With HSE06@PBE, we obtain for NaCl-type BrNa a calculated band gap of 5.3 eV. In experiments on it, the band gap is 7.5 eV (rock-salt, approximate).
Calculations on tetragonal GaNbO6Pb2 in No. 123 (-0.5% (100) biaxial strain) with SCAN yield a calculated band gap of 1.5 eV.
Calculations on a two-dimensional (2D) nanosheet of GaSb3SeTe5 with HSEsol yield a calculated band gap of 0.6 eV.
With HSE06@PBE, we obtain for rhombohedral N2RuZr in No. 166 (uniaxially strained by +1.5% along [11-20]) a calculated band gap of 1.7 eV.